Calculated properties

r2SCAN predicts that Al<sub>2</sub>Zr<sub>5</sub>SiN (Cc, no. 9) has a crystallographic density D<sub>x</sub> of 5.68 g cm⁻³, an energy above the convex hull of competing phases of 52 meV per atom, an E<sub>coh</sub> of 5.93 eV/atom and a DOS at the Fermi level of 0.46 per eV per atom.
r²SCAN+rVV10 predicts that Cd<sub>3</sub>HgTe<sub>4</sub> (P-43m, no. 215) has a crystallographic density D<sub>x</sub> of 6.28 g cm⁻³, an energy above the convex hull of competing phases of 4 meV per atom and an E<sub>coh</sub> of 2.27 eV/atom.
r2SCAN gives MnCaSiS<sub>4</sub> (Ama2, no. 40) a crystallographic density D<sub>x</sub> of 2.73 g cm⁻³, an energy above the convex hull of competing phases of 19 meV per atom and an E<sub>coh</sub> of 4.47 eV/atom.
r2SCAN predicts that AuPt<sub>2</sub>HfLi<sub>2</sub> (P4/mmm, no. 123) has a crystallographic density D<sub>x</sub> of 13.86 g cm⁻³, an E<sub>coh</sub> of 4.90 eV/atom and a DOS at the Fermi level of 0.213 per eV per atom.
r2SCAN gives MgCdZn2Sb4 (P21) a crystallographic density D<sub>x</sub> of 5.88 g cm⁻³, an energy above the convex hull of competing phases of 23 meV per atom and an E<sub>coh</sub> of 2.14 eV/atom.
r2SCAN gives Co<sub>2</sub>MnSc (Fm-3m, no. 225) a crystallographic density D<sub>x</sub> of 6.83 g cm⁻³, an energy above the convex hull of competing phases of 75 meV per atom, an E<sub>coh</sub> of 4.36 eV/atom and a DOS at the Fermi level of 0.58 per eV per atom.
r2SCAN gives Bi<sub>4</sub>Y<sub>2</sub>Nd<sub>4</sub>Sr<sub>2</sub>O<sub>6</sub>Te (I4/mmm, no. 139) a crystallographic density D<sub>x</sub> of 7.14 g cm⁻³, an energy above the convex hull of competing phases of 48 meV per atom and a DOS at the Fermi level of 0.14 per eV per atom.
r2SCAN gives Cd<sub>2</sub>Si<sub>3</sub>Se<sub>8</sub> (P-4, no. 81) a crystallographic density D<sub>x</sub> of 4.44 g cm⁻³, an energy above the convex hull of competing phases of 27 meV per atom and an E<sub>coh</sub> of 3.37 eV/atom.